{"formula": "(101)-oriented α-cristobalite SiO2 with a single-silanol surface concentration of 4.9 × 10¹⁴ cm⁻²", "case": "O atom (in AlClHO; bonded to H and Al; accepting an H bond from O) of the adsorbed product of the step O-AlCl2* + H2O → O-AlCl(OH)* + HCl (earlier: AlCl3 monomer binds at O-H and loses Cl as HCl), coverage 0.61 per nm²", "xc": "HSE06 ΔSCF on r²SCAN+rVV10 geometries", "remark": "not checked against measurements; the product may have lower forms", "core-level O 1s binding-energy shift (relative to O bonded to 2 H in gaseous H2O) [eV]": -1.90}
{"formula": "hydroxylated wurtzite ZnO(0001), with 5.6 bridging OH per nm²", "case": "O atom (in C2H5O3Zn; bonded to C and O) of the adsorbed product of the step O-ZnEt* + O3 → O-Zn(OOOEt)* (earlier: ZnEt2 binds at O-H and loses Et as C2H6), coverage 0.92 per nm²", "xc": "PBEsol ΔSCF on r²SCAN+rVV10 geometries", "remark": "not checked against measurements; the slab has an unscreened polarization field; the product may have lower forms; less sure, as electrons probably drifted into a level that the hole pulls down", "core-level O 1s binding-energy shift (relative to O bonded to O in gaseous O3) [eV]": -5.32}